Compound; Symmetry; Method; Result
Sr2Mg3Bi4; Cmce; r2SCAN+rVV10; "avg. Bader vol. (Sr) 21.3 Å3; avg. Bader vol. (Mg) 8.1 Å3; avg. Bader vol. (Bi) 49.4 Å3"
Ti6TaIr5; Immm; r2SCAN; "σ_abs/V for a small spherical nanoparticle in water at λ = 400–700 nm 11 μm²/μm³; σ_abs/V for a small spherical nanoparticle in water at λ = 700–1350 nm 3.2 μm²/μm³"
NaY2PaS6; R3; r2SCAN+rVV10 shifted to the HSE06 gap; "photon energy at which the direct absorption coefficient reaches 1 μm⁻¹ 3.38 eV; computed blueshift of the absorption onset from the bandgap 0.03 eV; photon energy at which the direct absorption coefficient reaches 10 μm⁻¹ 3.65 eV; linear absorption coefficient (direct transitions, 589 nm) 0.00 per μm; ideal solar cell efficiency η (thickness L = 0.5 μm, direct absorption) 1.8 %"
Ba2Pd6GaAl; R-3m; r2SCAN; cell volume per atom 21.9 Å^3/atom